Simulation summary

Calculations on H2(H3SiO)Si-OSiF3 with CCSD(T) (Psi4, basis: cc-pV(T+d)Z) yield a reaction energy with a CF radical of -0.983 eV.